formula  symmetry  system  functional  remark  result
Heusler Co2MnGa  -  substitutional Re on the Ga site, 25% Re-doped  PBEsol  -  length of lattice vector a 5.687 Å; mean dopant–neighbour distance over the 8 closest atoms 2.435 Å; change in average atomic volume 2.729 %
Rb2KAu3Bi2  No. 166  substitutional Sn on the Bi site, sublattice concentration 1/8  LDA  doubtful  substitutional energy 0.36 eV
VTi3C3N(11-20) slab  No. 160  6.0 Å thick film  HISS  -  calculated band-gap energy 0.00 eV
TiMo3S5Se3  Cm  neutral S vacancy (site 4 of 5), 24-atom cell  r²SCAN+D3(BJ)-ATM  -  mean density of states in a window of roughly ±0.4 eV centred on E_F 0.331 states/eV per atom
VCrRuGa  No. 216  -  PET-OMat-S (machine-learned potential)  -  polycrystalline longitudinal sound velocity 5.810 km s⁻¹; transverse acoustic velocity v_T in polycrystalline form 3.149 km s⁻¹; Debye temperature derived from elastic moduli 438.9 K
In3GaSe2S2  No. 8  -  rev-vdW-DF2  -  formation energy -0.53 eV/atom
Cs2Tl3IBr4  No. 8  -  PBEsol  -  formation energy -1.24 eV/atom
Sr2CaPbSe4  P2/m  Al substituting for Pb, 1 in 4  optB88-vdW  -  total spin moment per cell 0.997 Bohr magnetons; maximum site-projected spin moment 0.209 Bohr magnetons
CsRbTe3  No. 9  substitutional Sb on the Te site (5-fold site), sublattice concentration 1/18  PET-OMat-S (machine-learned potential)  -  substitutional energy 0.49 eV
Hf2TiSe4Te2  C2/m  sheet, 1 layer  rVV10  -  cleavage energy 0.39 J m-2
TiSi2  P3212  -  LDA  -  mean density of states in a window of roughly ±0.4 eV centred on E_F 0.420 states/eV per atom
hcp Hf(0001) slab  No. 194  15.0 Å thick film  PET-OMat-S (machine-learned potential)  -  γ_surf 1.84 J m-2
Cu2Ru3O8(100) slab  No. 12  4.7 Å thick film  r²SCAN+rVV10  doubtful  γ_surf 0.64 J m-2
Mg2Zn4SeTe5  No. 156  neutral Zn on the Te site (site 5 of 5), supercell of 36 atoms  r2SCAN  -  average outward displacement of the defect's nearest neighbors -0.060 Å; maximum host-atom displacement 0.073 Å
CuCo2As2O8  No. 2  -  r2SCAN  doubtful  hole effective mass (harmonic mean over directions) 6.359 mₑ
Y2Pt5Si2  No. 123  neutral Pt vacancy (next to 2 Si), supercell of 36 atoms  r²SCAN+SOC  -  mean density of states in a window of roughly ±0.4 eV centred on E_F 0.362 states/eV per atom
MgI2  No. 166  nanosheet, layer count 3  MS1  -  calculated min. direct gap 4.643 eV
hexagonal LuH3  -  substitutional Zr on the Lu site, sublattice concentration 1/6  HSE06  doubtful: the cell isn't fully relaxed  substitutional energy 0.96 eV
In3SbTe2  No. 71  -  r2SCAN  -  mean density of states in a window of roughly ±0.2 eV centred on E_F 0.280 states/eV per atom
lithium niobate-type ZnGeO3  -  substitutional Te on the Zn site, sublattice concentration 1/8  SOGGA  doubtful: it includes the strain energy of another functional's geometry  substitutional energy 4.78 eV
CuSbSnS4  No. 74  neutral S self-interstitial, pure-element reservoirs, 28-atom supercell  HSE06  doubtful: it includes the strain energy of another functional's geometry  E_f 0.97 eV
Sr2MgS3  No. 164  neutral Sr vacancy, pure-element reservoirs, 24-atom supercell  PBEsol  -  E_f 7.20 eV
Hf2TiNi4Si4  No. 71  neutral Ni vacancy, supercell of 33 atoms  r2SCAN  -  average outward displacement of the defect's nearest neighbors -0.035 Å; maximum host-atom displacement 0.086 Å
MoCr8  -  thin film exposing the (101) face, t_film ≈ 8 Å, surface ∥ parent {310}_cubic  r2SCAN  -  work function 4.10 eV
Ti3Nb2Ru5(110) slab  No. 123  4.3 Å thick film  r2SCAN  doubtful  mean density of states in a window of roughly ±0.2 eV centred on E_F 0.593 states/eV per atom
RbAlSbH(11-20) slab  No. 160  17.5 Å thick film  r2SCAN  -  conduction band minimum below the vacuum level 2.26 eV
Ca2Ru2O7  No. 227  -  PBEsol+DMFT  -  largest long-lived d-shell local moment in the paramagnetic state 1.642 Bohr magnetons; maximum short-time (τ = 0) d-shell moment 2.216 Bohr magnetons
kermesite (Sb2OS2)  P-1  sheet, 1 layer  rev-vdW-DF2  -  effective mass of electrons 0.75 mₑ
ScAlGeSe  No. 119  -  HSE06  doubtful: it includes the strain energy of another functional's geometry  formation energy -0.71 eV/atom
AgCuAl4  No. 156  -  SevenNet-l3i5 (machine-learned potential)  -  elastic constant C44 25.71 GPa; VRH Poisson's ratio 0.372; polycrystalline longitudinal sound velocity 4.987 km s⁻¹; transverse acoustic velocity v_T in polycrystalline form 2.255 km s⁻¹; Debye temperature derived from elastic moduli 302.3 K
Ca2Ni4InSb3  P-4m2  neutral Sb-on-Ni antisite (site 2 of 3), 30-atom cell, from the pure elements  MACE-MPA-0 (machine-learned potential)  -  E_f 1.69 eV
Mg2TiIn3S8  No. 166  neutral S vacancy (next to 3 In and 1 Mg), supercell of 28 atoms  HSE06  doubtful  calculated largest E_g near the Fermi energy 1.619 eV